{"compound": "orthorhombic Ag2AsOF5", "space_group": "#44", "method": "r2SCAN+rVV10", "formation energy [eV per atom]": -1.62}